CuInOS (C2/m) by DFT-HSE06 → calculated band gap 0.0 eV
Pt2CuAl (#123) by DFT-r2SCAN → shear modulus G 92 GPa, Young's modulus (Y) 242 GPa
Tb4Se5 (I4/m) by r2SCAN+rVV10 → atomic volume 26 A^3/atom
ordered Cd0.5Zn0.5S (#115) by r2SCAN+rVV10 → calculated band gap 1.9 eV
KCu4Sb2 (#166) by DFT-PBEsol → magnetic moment 0.0 μ_B/atom
Pr2RuIrSi2 (#115) by DFT-r2SCAN → volumetric mass density 8.39 g cm⁻³, decomposition energy (negative if stable) -2 meV/atom, DOS at the Fermi level 0.43 per eV per atom
BaMg12 (#139) by DFT-PBEsol → E_f 0.0 eV per atom
ordered HgTe0.5S0.5 (100) (#33) by r2SCAN+rVV10 → surface energy σ 0.3 J m⁻²
DyNb2Ga4 (I4/mmm), (101) surface by DFT-r2SCAN → surface energy σ 1.6 J m⁻²
Cu18Sc17AlO36 (#164) by r2SCANh → magnetic moment 0.0 μ_B/atom
DySnSbO6 (#149) by DFT-r2SCAN → E_f -2.4 eV per atom
Sc3ReSi3 (#62) by DFT-r2SCAN (remark: the magnetic order is undecided) → magnetic moment 0.0 μ_B/atom
NiAu3O6 (Cmmm) by DFT-r2SCAN → atomic volume 13 A^3/atom
Sc4IrIn3 (P4/mmm) by r2SCAN+rVV10 → volumetric mass density 7.20 g cm⁻³, decomposition energy (negative if stable) 8 meV/atom, cohesive energy 4.73 eV per atom, DOS at the Fermi level 0.43 per eV per atom
MnMoN2 (Pbcm) by DFT-r2SCAN → shear modulus G 126 GPa, Young's modulus (Y) 325 GPa
Sr3CdO4 (Pm-3m) by DFT-HSE06 → calculated band gap 1.9 eV